Computed values

| formula | space group | case | method | remark | result |
|---|---|---|---|---|---|
| uncovered (110) face of tantalum | - | surface Ta atom (bonded to H and 10 Ta, and to C of the adsorbate; 0.1 Å above the adsorbate-free surface's top heavy atom; one of 3 alike) beside the adsorbed product of the step Et* → CH2=CH2* + H* (earlier: Et is adsorbed alone), coverage 0.81 per nm² | RPBE ΔSCF on r2SCAN+rVV10 geometries | the product may have lower forms | EB(Ta 4f7/2) (EF = 0, calibrated to one experimental line) 22.12 eV; Ta 4f7/2 BE shift from the substrate signal 0.56 eV |
| RhSi | Pnma | Be on Si's site, rich limits set by the pure elements or spontaneous vacancies, ignoring other compounds | RPBE on r2SCAN geometries | not checked against measurements | defect formation energy of dissolved Be, Rh-rich chemical potentials, bulk Be reference -0.54 eV; defect formation energy of dissolved Be, Si-rich chemical potentials, bulk Be reference 1.04 eV |
| fluorinated α-Al₂O₃(0001) with 10.2 F/nm² | - | ligand transfer F* + HCOOH → HCOO* + HF, which hands HCOO to a top Al atom (originally bonded to 2 O and 2 F), 1.37 nm² cell | r2SCAN+rVV10 | the starting site has a lower form | zero-point correction to the activation barrier from the adsorbed state -0.14 eV; ZPE(TS) − ZPE(separated reactants) -0.05 eV; ZPE correction to E_ads before reaction 0.09 eV; zero-point contribution to the reaction energy with reactants and products both at infinite separation -0.05 eV |
| hydroxylated h-La₂O₃(0001) with 10.0 OH nm⁻² | - | surface O atom (bonded to H and 2 La, and to Ta of the adsorbate; donating an H bond to O; 0.1 Å below the adsorbate-free surface's top heavy atom) beside the adsorbed product of the step O-H* + O-Ta(NMe2)4* → (O)2Ta(NMe2)3* + HNMe2 (earlier: Ta(NMe2)5 binds at O-H and loses NMe2 as HNMe2), coverage 0.83 per nm² | HSE06 ΔSCF on r2SCAN+rVV10 geometries | its lab check passed, but had no case like this; one of several forms of this termination; the surface is metastable, as it has a lower form; the substrate's O line converged slowly; the product may have lower forms; a little less sure, as it converged slowly | O 1s BE shift from the substrate signal 2.68 eV |
| amorphous Ga-Zn oxide (Ga:Zn = 2:1) | - | Zn atom (bonded to 4 O; 3.93 Å from the defect) at interstitial H (charge +1; as a hydroxyl; nearest metals Ga at 2.4 Å, Zn at 2.4 Å, Ga at 2.6 Å, Ga at 3.1 Å and Ga at 3.3 Å) | r2SCAN meta-GGA | such values missed their lab check; a learned potential made the glass | ⁶⁷Zn quadrupole coupling C_Q (eQV_zz/h) -25.3 MHz; EFG asymmetry parameter η 0.27 |
| wurtzite AlN | - | germanium-hafnium pair (Ge_Al–Hf_Al), in its lowest form at each charge | DD-r2SCAN | not checked against measurements | transition level ε(2-/-) measured from the VBM 5.99 eV; d(ET − EV)/dp, -1/-2 level 14 meV/GPa; d(EC − ET)/dp, -1/-2 level 30 meV/GPa |
| a-InZnO (In:Zn = 2:1) | - | Zn atom (bonded to 4 O at 1.94 to 2.09 Å), defect-free, quenched sample 6 | HSE06 on r2SCAN geometries | such values missed their lab check; a learned potential made the glass | ⁶⁷Zn quadrupole coupling C_Q (eQV_zz/h) -22.7 MHz |
| the product complex of the gas-phase silylation Ta(CH3O)5 + Si2H6 → Ta(CH3O)4(SiH3) + SiH3OCH3 | - | singlet | ωB97X-D3(BJ) | - | scissile Ta–O bond distance 2.18 Å; Ta-O Mayer bond order (bond broken by the reaction) 0.41; length of the Si-Si bond cleaved in the reaction 3.60 Å; Mayer bond order of the Si-Si bond cleaved in the reaction 0.00; distance between the Ta and Si atoms that become bonded in the reaction 2.69 Å; Mayer bond order of the new Ta–Si bond made by the reaction 0.95 |